Computed values

Compound & Case & Functional & Remark & Result \\
\hline
bare TiN(100) slab & reaction C4H7O2* + H2 → nPrCOOH + H* at a full inhibitor layer of butanoic acid (bound by nPrCOOH → C4H7O2* + ½ H2; 5.6 per nm²), 10 Pa gas pressure, 1.78 nm² cell & transition-state theory on rev-vdW-DF2//r2SCAN+rVV10 & r2SCAN+rVV10 missed its lab check on layers' densities and losses; other bonds change too; the loss may only thin the layer & log10 of the net rate per site in s⁻¹ at 150 °C, ignoring competing reactions -27.2; log10 of the net rate per site in s⁻¹ at 250 °C, ignoring competing reactions -21.4; log10 of the net rate per site in s⁻¹ at 350 °C, ignoring competing reactions -17.4; log10 of the net rate per site in s⁻¹ at 450 °C, ignoring competing reactions -14.6 \\
(101)-oriented α-cristobalite SiO2 with single ≡Si–OH groups at a surface concentration of 4.9 nm⁻² & reaction Mo(PhEt)2 → Mo(PhEt)* + PhEt (Mo(PhEt)2 = bis(ethylbenzene)molybdenum), 10 Pa gas pressure, 1.63 nm² cell & transition-state theory on HSE06-D3(BJ)//r2SCAN+rVV10 & r2SCAN+rVV10 missed its lab check on sticking probabilities; a lower path may exist; the adsorbed product is no minimum; the products lie above the transition state & log10 of the net rate per site in s⁻¹ at 150 °C, ignoring competing reactions -22.9; log10 of the net rate per site in s⁻¹ at 250 °C, ignoring competing reactions -17.8; log10 of the net rate per site in s⁻¹ at 350 °C, ignoring competing reactions -14.7; log10 of the net rate per site in s⁻¹ at 450 °C, ignoring competing reactions -12.8 \\
bare Mo(110) & reaction MoF6 → MoF4* + F* + F* at a full inhibitor layer of butanethiol (bound by BuSH → C4H9S* + ½ H2; 5.9 per nm²), less one molecule per cell,, 1.54 nm² cell, gas at 10 Pa & transition-state theory on optB88-vdW//r2SCAN+rVV10 & not checked against measurements; from a constrained structure, not a true saddle; the inhibitors move aside, over an unknown barrier; with estimated vibrations & log10 of the net rate per site in s⁻¹ at 250 °C, ignoring competing reactions 4.2; log10 of the net rate per site in s⁻¹ at 400 °C, ignoring competing reactions 4.1; log10 of the net rate per site in s⁻¹ at 550 °C, ignoring competing reactions 4.1 \\
bare W(110) & reaction WOCl4 → WOCl3* + Cl* at a full inhibitor layer of (dimethylamino)trimethylsilane (bound by SiMe3(NMe2) → SiC5H14N* + ½ H2; 2.0 per nm²), less one molecule per cell,, 1.48 nm² cell, gas at 10 Pa & transition-state theory on r2SCAN+rVV10 & not checked against measurements; an upper limit; with estimated vibrations & log10 of the net rate per site in s⁻¹ at 250 °C, ignoring competing reactions 4.1; log10 of the net rate per site in s⁻¹ at 400 °C, ignoring competing reactions 4.0; log10 of the net rate per site in s⁻¹ at 550 °C, ignoring competing reactions 4.0 \\
model Ru native oxide: disordered RuO2 overlayer on Ru(0001), 3.8 OH per nm² & reaction HfCp(OMe)3 → Hf(C5H5)(OMe)2* + OMe* (HfCp(OMe)3 = (cyclopentadienyl)trimethoxohafnium), 10 Pa gas pressure, 1.57 nm² cell & transition-state theory on optB88-vdW//r2SCAN+rVV10 & r2SCAN+rVV10 missed its lab check on sticking probabilities; includes a change of the surface's moments; includes a rearrangement of the surface; its electronic state is in doubt; one patch of a glass that a learned potential made; the product can fall back, so it assumes a further step that takes 1 s; the saddle may be that of another motion; with estimated vibrations & log10 of the net rate per site in s⁻¹ at 150 °C, ignoring competing reactions -12.1; log10 of the net rate per site in s⁻¹ at 250 °C, ignoring competing reactions -9.9; log10 of the net rate per site in s⁻¹ at 350 °C, ignoring competing reactions -9.5; log10 of the net rate per site in s⁻¹ at 450 °C, ignoring competing reactions -10.9 \\
clean ruthenium (0001) surface & reaction HfCp(NMe2)3 → Hf(C5H5)(NMe2)2* + NMe2* (HfCp(NMe2)3 = (cyclopentadienyl)tris(dimethylamido)hafnium) at a full inhibitor layer of butyltrihydroxysilane (bound by Si(nBu)(OH)3 → SiC4H11O3* + ½ H2; 5.1 per nm²), 10 Pa gas pressure, 1.57 nm² cell & transition-state theory on r2SCAN+rVV10 & not checked against measurements; a surface atom is drawn up, over an unknown barrier; from a constrained structure, not a true saddle; the final products' energy is unknown; with estimated vibrations & log10 of the net rate per site in s⁻¹ at 150 °C, ignoring competing reactions -69.3; log10 of the net rate per site in s⁻¹ at 250 °C, ignoring competing reactions -57.4; log10 of the net rate per site in s⁻¹ at 350 °C, ignoring competing reactions -49.3 \\
wz-CoO(0001) with 5.7 bridging OH nm⁻², as a model of the native oxide on cobalt & reaction O-H* + RuCpEt(CO)2 → O-RuEt(CO)2* + CpH (RuCpEt(CO)2 = dicarbonyl(cyclopentadienyl)(ethyl)ruthenium), 10 Pa gas pressure, 1.40 nm² cell & transition-state theory on rev-vdW-DF2//r2SCAN+rVV10 & this method missed its lab check on sticking probabilities; this method nearly closes the oxide's gap & log10 of the net rate per site in s⁻¹ at 150 °C, ignoring competing reactions -8.1; log10 of the net rate per site in s⁻¹ at 250 °C, ignoring competing reactions -6.9; log10 of the net rate per site in s⁻¹ at 350 °C, ignoring competing reactions -6.1; log10 of the net rate per site in s⁻¹ at 450 °C, ignoring competing reactions -5.5 \\
amorphous HfO2 surface bearing 6.7 OH groups per nm² & reaction MoO2Cl2 → MoO2Cl* + Cl* at a full inhibitor layer of bis(dimethylamino)dimethylsilane (bound by SiMe2(NMe2)2 + H* → SiC4H12N* + C2H7N; 1.7 per nm²), less one molecule per cell,, 10 Pa gas pressure, 1.19 nm² cell & transition-state theory on HSE06-D3(BJ)//r2SCAN+rVV10 & not checked against measurements; from a constrained structure, not a true saddle; in the adsorbed product the ligand only bridges to the surface; no saddle was found; one patch of a glass that a learned potential made; the product can fall back, so it assumes a further step that takes 1 s; with estimated vibrations & log10 of the net rate per site in s⁻¹ at 250 °C, ignoring competing reactions -0.5; log10 of the net rate per site in s⁻¹ at 400 °C, ignoring competing reactions -2.7; log10 of the net rate per site in s⁻¹ at 550 °C, ignoring competing reactions -4.7 \\
clean copper (110) surface & reaction [C4H9S]* + MoCl5 → Cl* + [C4H9S]MoCl4 at a full inhibitor layer of butanethiol (bound by BuSH → C4H9S* + ½ H2; 5.6 per nm²), less one molecule per cell,, 10 Pa gas pressure, 1.08 nm² cell & transition-state theory on rev-vdW-DF2//r2SCAN+rVV10 & not checked against measurements; from a constrained structure, not a true saddle; the adsorbed precursor is ionized, so this holds only at about one per cell; the top may be a constrained point on the way into the layer; with estimated vibrations & log10 of the net rate per site in s⁻¹ at 250 °C, ignoring competing reactions 1.0; log10 of the net rate per site in s⁻¹ at 400 °C, ignoring competing reactions 3.3; log10 of the net rate per site in s⁻¹ at 550 °C, ignoring competing reactions 2.6 \\
bare W-terminated (0001) surface of WC & reaction HfCl4 → HfCl3* + Cl* at a full inhibitor layer of aniline (bound by aniline → C6H6N* + ½ H2; 3.4 per nm²), 10 Pa gas pressure, 0.88 nm² cell & transition-state theory on optB88-vdW//r2SCAN+rVV10 & not checked against measurements; the inhibitors move aside, over an unknown barrier; the layer has a lower form; with estimated vibrations & log10 of the net rate per site in s⁻¹ at 150 °C, ignoring competing reactions -3.9; log10 of the net rate per site in s⁻¹ at 250 °C, ignoring competing reactions -3.3; log10 of the net rate per site in s⁻¹ at 350 °C, ignoring competing reactions -2.8 \\
a-WO3 surface (4.1 OH nm⁻²) representing the native oxide of tungsten & reaction O-H* + Mo(MeCp)(CO)2(NO) → O-Mo(CO)2(NO)* + MeCpH (Mo(MeCp)(CO)2(NO) = dicarbonyl(methylcyclopentadienyl)(nitrosyl)molybdenum), 10 Pa gas pressure, 1.46 nm² cell & transition-state theory on HSE06-D3(BJ)//r2SCAN+rVV10 & r2SCAN+rVV10 missed its lab check on sticking probabilities; a lower path may exist; one patch of a glass that a learned potential made & log10 of the net rate per site in s⁻¹ at 150 °C, ignoring competing reactions -0.2; log10 of the net rate per site in s⁻¹ at 250 °C, ignoring competing reactions -0.4; log10 of the net rate per site in s⁻¹ at 350 °C, ignoring competing reactions -0.6; log10 of the net rate per site in s⁻¹ at 450 °C, ignoring competing reactions -0.7 \\
amorphous Al2O3 with 7.2 OH per nm² & reaction O-H* + MoO2Cl2 → O-MoO2Cl* + HCl at a full inhibitor layer of (dimethylamino)dimethyl(octyl)silane (bound by SiMe2(nOct)(NMe2) + H* → SiC10H23* + C2H7N; 2.7 per nm²), less one molecule per cell,, 1.11 nm² cell, gas at 10 Pa & transition-state theory on optB88-vdW//r2SCAN+rVV10 & not checked against measurements; from a constrained structure, not a true saddle; one patch of a glass that a learned potential made; the separated products may be too high; the slab has a lower form; the top may be a constrained point on the way into the layer; with estimated vibrations & log10 of the net rate per site in s⁻¹ at 250 °C, ignoring competing reactions 1.2; log10 of the net rate per site in s⁻¹ at 400 °C, ignoring competing reactions 0.4; log10 of the net rate per site in s⁻¹ at 550 °C, ignoring competing reactions -0.1 \\